Calculated properties

At the r2SCAN+rVV10 level, Ru$_2$MnSb (Fm$\bar{3}$m) shows a density ρ of 10.61 g cm⁻³, a ΔE vs. competing phases of -83 meV atom⁻¹, an E$_{coh}$ of 5.17 eV/atom and a density of states at the Fermi level of 0.41 per eV per atom. According to r2SCAN, Nb$_2$MnB$_6$ (P6/mmm) has a density ρ of 6.42 g cm⁻³, an E$_{coh}$ of 6.52 eV/atom and a density of states at the Fermi level of 0.32 per eV per atom. At the r2SCAN level, Zr6OsAs2 (P-62m) shows a density ρ of 8.18 g cm⁻³, a ΔE vs. competing phases of 56 meV atom⁻¹, an E$_{coh}$ of 6.14 eV/atom and a density of states at the Fermi level of 1.15 per eV per atom. At the r2SCAN level, cesium hexafluorohafnate (Fm$\bar{3}$m) shows a density ρ of 4.74 g cm⁻³, a ΔE vs. competing phases of 32 meV atom⁻¹ and an E$_{coh}$ of 5.13 eV/atom. According to r2SCAN, Sr$_4$MnO$_5$ (Pmn2$_1$) has a density ρ of 4.97 g cm⁻³, a ΔE vs. competing phases of 44 meV atom⁻¹ and an E$_{coh}$ of 5.20 eV/atom. At the r2SCAN level, beryllium fluoride (I2$_1$3) shows a density ρ of 1.81 g cm⁻³, a ΔE vs. competing phases of 70 meV atom⁻¹ and an E$_{coh}$ of 5.29 eV/atom. As measured, BeF2 (amorphous) has a density of 1.986 g/cm³ (298 K). As measured, BeF2 (phase not stated) has a cohesive energy of 1502 kJ/mol (atomization energy of the solid, per formula unit). According to r2SCAN, LuMn$_5$Bi$_6$ (C2/m) has a density ρ of 9.22 g cm⁻³, a ΔE vs. competing phases of 47 meV atom⁻¹, an E$_{coh}$ of 2.99 eV/atom and a density of states at the Fermi level of 0.33 per eV per atom. According to r2SCAN, magnesium metaborate (Ama2) has a density ρ of 3.25 g cm⁻³ and an E$_{coh}$ of 6.34 eV/atom.